{"formula": "Pnma SrGd2O4(001) on P-6m2 InSe(0001)", "xc": "r2SCAN+rVV10", "work of separation [J/m²]": 0.381, "shortest distance across [Å]": 2.94, "interface dipole [eV]": -0.219}
{"formula": "Fe3Pd4", "sg": "I4/mmm", "xc": "r2SCAN", "net moment [μB per atom]": 1.6}
{"formula": "Co6InGe", "sg": "P4/mmm", "xc": "r2SCAN", "largest atomic moment [μB]": 2.03, "magnetisation [T]": 1.126, "size of the spin polarisation at Fermi level [%]": 37, "lead of parallel spins over the best other order [meV per magnetic atom]": 89}
{"formula": "P63/mmc Zn(0001) on top of Fm-3m Rh(111)", "xc": "r2SCAN+rVV10", "work of separation [J/m²]": 4.05, "shortest distance across [Å]": 2.59, "contact potential [eV]": -0.901}
{"formula": "Mg on a CdSe(10-10) substrate", "xc": "r2SCAN", "interface energy [J/m²]": -1.18}
{"formula": "Fm-3m NdN(100) on P21/c TaON(100)", "xc": "r2SCAN+rVV10", "work of separation [J/m²]": 1.53, "shortest distance across [Å]": 2.51, "interface dipole [eV]": -1.42}
{"formula": "Fd-3m ZnGa2O4(100) covered by Pm-3m PrCd(100)", "xc": "r2SCAN+rVV10 with HSE06 band edges", "remark": "this method failed a lab check: a barrier's change between two metals on one substrate; 4f levels left out", "electron barrier [eV]": 0.244, "hole barrier [eV]": 4.18}
{"formula": "Aea2 Si2CN4(100)/Pm-3m CsPbF3(110)", "xc": "r2SCAN+rVV10 with HSE06 band edges", "valence offset (film less substrate) [eV]": -1.01, "conduction offset (film less substrate) [eV]": 2.00}
{"formula": "P6/mmm VB2(10-12) on top of Fm-3m HfO2(110)", "xc": "r2SCAN+rVV10", "remark": "this method failed a lab check: work of separation", "work of separation [J/m²]": 2.21}
{"formula": "Pm-3m Sc3InN(110) on top of P21/c As2Se3(010)", "xc": "r2SCAN+rVV10", "remark": "this method failed a lab check: work of separation", "work of separation [J/m²]": 2.53}
{"formula": "GaAs/GaAs1−xPx (x = 0.5625) heterojunction (substrate: GaAs(001))", "xc": "HSE06+SOC", "electron barrier from the first layer into the second [eV]": 0.254, "hole barrier from the first layer into the second [eV]": 0.152, "calculated first layer's gap [eV]": 1.30, "calculated second layer's gap [eV]": 1.71}
{"formula": "F-43m BP(110) covered by Cmcm YGe3(010), fit 2", "xc": "r2SCAN+rVV10 with HSE06 band edges", "remark": "this method failed a lab check: a barrier's change between two metals on one substrate", "electron barrier [eV]": 1.15, "hole barrier [eV]": 0.803}
{"formula": "Sc in the Cu matrix", "xc": "r2SCAN", "slope of the stacking-fault energy [mJ/m² per at.%]": -2.17, "stacking-fault energy of the pure metal [mJ/m²]": 51.1, "volume added per dissolved atom [Å³]": 9.34}
{"formula": "C2/m NbAs2(10-1) on top of I4/mcm Ba3TiS5(001)", "xc": "r2SCAN+rVV10", "remark": "this method failed a lab check: work of separation", "work of separation [J/m²]": 0.775}
{"formula": "P63mc AlN(11-20) on P42/nmc ZrO2(100)", "xc": "r2SCAN+rVV10 with HSE06 band edges", "valence offset (film less substrate) [eV]": 1.51, "conduction offset (film less substrate) [eV]": 1.46}
{"formula": "monolayer WS2 on TiS2", "xc": "r2SCAN+rVV10 with HSE06 band edges", "remark": "this method failed a lab check: a barrier's change between two contacts, against spectra", "electron barrier [eV]": 1.90, "hole barrier [eV]": 0.166}
{"formula": "P63/mmc NbSe2(0001) on P63mc AlN(10-10)", "xc": "r2SCAN+rVV10", "shortest distance across [Å]": 2.32, "interface dipole [eV]": 1.06}
{"formula": "WSi3/a-HfO2 interface", "xc": "r2SCAN with HSE06 band edges", "remark": "a learned potential made the glass; doubtful", "hole barrier [eV]": 3.98}
{"formula": "P63/mmc Hf(0001) on top of I4/mcm Ta2B(211), fit 2", "xc": "r2SCAN+rVV10", "work of separation [J/m²]": 4.81, "shortest distance across [Å]": 2.38, "contact potential [eV]": -0.00949}
{"formula": "P42/mnm GeO2(100)/P-1 Mg2V2O7(001)", "xc": "r2SCAN+rVV10 with HSE06 band edges", "valence offset (film less substrate) [eV]": 0.0622, "conduction offset (film less substrate) [eV]": -0.410}
{"formula": "R-3m KDyS2(10-14) on top of Pm-3m BaSnO3(100)", "xc": "r2SCAN+rVV10", "work of separation [J/m²]": 2.10, "shortest distance across [Å]": 2.43, "interface dipole [eV]": 0.351}
{"formula": "CuPd(110) on quartz-structured SiO2(0001)", "xc": "r2SCAN+rVV10", "spacing [Å]": 2.88}
{"formula": "Amm2 BaTiO3(100)/F-43m DyNiSb(100)", "xc": "r2SCAN+rVV10 with HSE06 band edges", "remark": "4f levels left out", "valence offset (film less substrate) [eV]": -3.44, "conduction offset (film less substrate) [eV]": -0.357}
{"formula": "P2/c InNbO4(110)/F-43m InP(110)", "xc": "r2SCAN+rVV10 with HSE06 band edges", "valence offset (film less substrate) [eV]": -2.60, "conduction offset (film less substrate) [eV]": 0.884}
{"formula": "cubic double perovskite Sr2AlSbO6", "xc": "DD-RSH-CAM with spin-orbit coupling", "calculated band gap [eV]": 5.7}
{"formula": "P63/mmc C(0001) on top of R-3m NaErS2(0001)", "xc": "r2SCAN+rVV10", "remark": "this method failed a lab check: work of separation", "work of separation [J/m²]": 0.311}
{"formula": "TiMo", "sg": "Cmmm", "xc": "r2SCAN", "smallest cell that fits GaN(0001) within 2% [Å²]": 88, "strain at the best simple match to GaN(0001) [%]": 12.7}
{"formula": "R-3m NaLuS2(10-14) on top of Fm-3m CaF2(110), fit 2", "xc": "r2SCAN+rVV10", "work of separation [J/m²]": 0.989, "shortest distance across [Å]": 2.20, "interface dipole [eV]": 1.48}
{"formula": "Pnma BiCuS2(001)/P-4m2 AlGaAs2(001) [zincblende (100)]", "xc": "r2SCAN+rVV10 with HSE06 band edges", "valence offset (film less substrate) [eV]": -0.971, "conduction offset (film less substrate) [eV]": -1.52}
{"formula": "Fm-3m CaSe(100) on top of F-43m SiC(110)", "xc": "r2SCAN+rVV10", "work of separation [J/m²]": 0.627, "shortest distance across [Å]": 2.56, "interface dipole [eV]": -1.54}
{"formula": "In0.6875Ga0.3125As0.625P0.375/CdS heterojunction (substrate: InP(110))", "xc": "HSE06+SOC", "hole barrier from the first layer into the second [eV]": 1.25, "calculated first layer's gap [eV]": 0.833, "calculated second layer's gap [eV]": 2.09}
{"formula": "P4/nmm CuMnAs(001) on top of I-42d CuInTe2(001)", "xc": "r2SCAN+rVV10", "remark": "this method failed a lab check: work of separation", "work of separation [J/m²]": 1.99}